Simulation summary

CaNiSn3 (I4mm) by MACE-MPA-0 (machine-learned potential) => E_form -0.38 eV/atom